Crystal	Symmetry	System	Functional	Remark	Lowest principal value of the force dipole tensor at defect charge q = +1, Fermi level at the top of the valence band (positive when it dilates the crystal) [eV]	Elastic dipole tensor, middle principal component, q = +1, EF at VBM, positive if the defect expands the lattice [eV]	Highest elastic dipole principal value for the defect with charge +1, Fermi level at the top of the valence band (expansion positive) [eV]
bixbyite In2O3	Ia-3	N on O's site next to a vacancy of O, in its lowest form at each charge	DD-r2SCAN	not checked against measurements	2.7	4.7	7.0